amorphous Si3N4 with surface NH2 (4.3 nm⁻²) and NH (4.3 nm⁻²), band of the symmetric N-H stretch of NH2 bonded to Si (the higher in wavenumber of 2 such; one mode per cell) at the reacting site after the step N-H* + SiMe3(NMe2) → N-SiMe3* + HNMe2, supercell cross-section 1.2 nm² by DFT-PBEsol (remark: not checked against measurements; one small patch, and a learned potential made the glass; the product may have lower forms; rough, from few k-points) → infrared intensity (per cell, summed over both in-plane directions) 44 km/mol